First-principles data

## PtSTe on PtTe2
HSE06 with r2SCAN's spin-orbit shift results
computed bandgap of the bottom layer: 0.646 eV
computed bandgap of the top layer: 1.23 eV

## GaS/SnS2 bilayer
HSE06 with r2SCAN's spin-orbit shift results
computed bandgap of the bottom layer: 2.46 eV
computed bandgap of the top layer: 3.30 eV

## PtSe2/PtS2 bilayer
HSE06 with r2SCAN's spin-orbit shift results
computed bandgap of the bottom layer: 2.62 eV
computed bandgap of the top layer: 1.74 eV

## MoS2/MoO3 bilayer
HSE06 with r2SCAN's spin-orbit shift results
remark: unreliable, as it has next to no gap
computed bandgap of the bottom layer: 3.04 eV
computed bandgap of the top layer: 2.07 eV

## PbFI on MoSi2N4
HSE06 with r2SCAN's spin-orbit shift results
computed bandgap of the bottom layer: 2.40 eV
computed bandgap of the top layer: 2.77 eV

## PtTeSe/MoSTe bilayer
HSE06 with r2SCAN's spin-orbit shift results
remark: unreliable, as it has next to no gap
computed bandgap of the bottom layer: 1.49 eV
computed bandgap of the top layer: 1.13 eV

## MoTeSe/HfSSe bilayer
HSE06 with r2SCAN's spin-orbit shift results
computed bandgap of the bottom layer: 1.41 eV
computed bandgap of the top layer: 1.59 eV

## In2Se3-tet/PtSe2 bilayer
HSE06 with r2SCAN's spin-orbit shift results
computed bandgap of the bottom layer: 1.74 eV
computed bandgap of the top layer: 1.50 eV